We ran r2SCANh on BaZr2Ti4O13 (C2/m) and found that its electronic permittivity is 4.39, its lowest optical vibration at Γ is -146 cm⁻¹ and its highest vibration at Γ, with the longitudinal shift is 1043 cm⁻¹.
When ZnIn3AsS4 (P1, No. 1) is calculated with r²SCAN, the electronic permittivity is 6.41.
We ran r²SCAN on trirutile-type MgTa2O6 and found that its electronic permittivity is 4.68, its lowest optical vibration is 25 cm⁻¹, its highest vibration at Γ, with the longitudinal shift is 891 cm⁻¹, its largest principal refractive index is 2.23 and its largest principal Born charge of Ta is 7.72 e.
We ran r²SCAN on wurtzite LiBr (P63mc) and found that its electronic permittivity is 2.65, its lowest optical vibration at Γ is 46 cm⁻¹, its highest vibration at Γ, with the longitudinal shift is 381 cm⁻¹ and its mean frequency of the polar vibrations is 285 cm⁻¹. When LiBr (Fm-3m) is measured, the electronic permittivity is 3.16 (square of refractive index).